Computed values

We ran SCAN+rVV10 on TaCr₂S₆ (No. 162) (remark: doubtful: the cell and its end members may not have kept one structure) and found that its energy of mixing from TaS2 and CrS2 in the P-3m1 structure is -271.3 meV/atom.